Simulation summary

compound  symmetry  case  functional  remark  result
Co2Pd3Pt3  Fmmm  -  hybrid DFT (HSE06)  not the ground state  calculated band gap Eg 0.00 eV
BaBiSbZn  I4/mmm  -  DFT (PBEsol)  -  volume per atom 29.8 Å^3/atom
C2GeSi4  R3m  (0001) plane strained biaxially by +0.5%  DFT (r2SCAN)  -  a-axis length 3.399 angstrom; lattice parameter c 60.81 angstrom; ρ_calc 3.423 g/cm3; average nearest-neighbor distance ⟨dNN⟩ 1.992 angstrom; shortest bond length from Ge to its first coordination sphere 2.060 angstrom; largest Ge–ligand distance in the first coordination shell 2.425 angstrom
RbCo3O6  C2/m  -  PBEsol+SOC  -  net magnetization 0.20 μB per atom